Simulation summary

- t-zirconia: DFT (PBE) lattice constant a 3.621 angstrom, length of lattice vector c 5.283 angstrom, D_calc 5.906 g cm⁻³, average nearest-neighbour interatomic distance 2.078 angstrom, shortest interatomic contact 2.078 angstrom; vs lab value: a = 5.11 Å (tetragonal, face-centred fluorite-type cell), density = 6.1 g/cm³ (tetragonal, high-temperature form)
- FeCoB2 in Pmn21, no. 31, Al atom occupying a Fe lattice site (Al(Fe)), x_Al = 25%: DFT (PBEsol) D(E) averaged from about 0.4 eV below to about 0.4 eV above EF 0.527 states/eV per atom, DOS spin polarization near EF -12.33 %, M_tot per cell 0.825 μB, maximum local spin moment 0.493 μB